Within DFT-r2SCAN, CaCdBr₂ [R3̄m, No. 166] is found to have a hole eff. mass (directional harmonic avg.) of 0.854 m0.
CsLuO2 [P63/mmc] was studied in DFT-PBEsol, where its hole eff. mass (directional harmonic avg.) equals 1.081 m0, its Voigt–Reuss–Hill shear modulus equals 48.69 GPa, its Young's modulus (Voigt–Reuss–Hill average) equals 124.2 GPa, its second-order elastic constant C11 equals 201.7 GPa and its second-order elastic constant C12 equals 58.32 GPa.
Within TASK, Zn₄VPN₆ [Cm, No. 8] is found to have a hole eff. mass (directional harmonic avg.) of 0.954 m0.
Al2SiS [I-42d] was studied in DFT (LDA), where its hole eff. mass (directional harmonic avg.) equals 0.586 m0.